When TiNb2CoIr2Al6 [Cmmm] is calculated with LDA, the mean density of states in a window of roughly ±0.4 eV centred on EF is 0.409 states/eV per atom.
When CuInS2 [P3m1] is calculated with WC, the energy difference ΔE with respect to the I-42d phase is 80.57 meV per atom.
We ran HSE on Ba4Cd2BiAsSb2 [Pm] and found that its calculated Eg^dir is 0.854 eV and its hole effective mass (harmonic mean over directions) is 0.335 m0.
We ran r²SCAN on LiCa2NS [P4/mmm] and found that its atomic volume is 18 Å³ per atom.
When LaPdGa2Si (lanthanum palladium gallium silicide) [Imm2] is calculated with GGA-PBEsol, the lowest optical phonon frequency at Γ (imaginary shown as negative) is 48.29 1/cm.
When CuNbO3 (copper niobium oxide) [C2/m] (+1.6% biaxial strain in the (001) plane) is calculated with GGA-PBEsol, the E_strained − E_unstrained is 1.957 meV per atom and the average in-plane stress (tensile positive) is 1.436 GPa.
We ran r²SCAN on B2 IrAl (-1.5% uniaxial strain along [001]) and found that its mean density of states in a window of roughly ±0.2 eV centred on EF is 0.278 states/eV per atom, its Fermi velocity averaged over the Fermi surface is 3.514 10⁵ m/s, its E_strained − E_unstrained is 2.938 meV per atom and its σ_uniaxial (tensile > 0) is -4.912 GPa.
When MgSnS3 (magnesium tin sulfide) [R-3] is calculated with r²SCAN+SOC, the calculated band-gap energy is 1.9 eV.
When Hf2W3CN4 [P3m1] is calculated with PET-OMat-S (machine-learned potential) (remark: without LO-TO splitting), the maximum zone-center phonon frequency (no LO-TO splitting) is 655 1/cm.
When Ba2AgAs (barium silver arsenide) [Fm-3m] (on the lattice of Sr2AgAs) is calculated with GGA-PBEsol (remark: doubtful: the gap is so narrow that the bands may be crossed or inverted), the calculated Eg^dir is 0.222 eV.
When the Zr-Rh-Zn compound ZrRh2Zn [Fm-3m] is calculated with r²SCAN, the atomic volume is 15 Å³ per atom.
When MnIrCoGe (manganese iridium cobalt germanide) [F-43m] (at 3 GPa) is calculated with WC, the magnetization M is 1.3 μB per atom.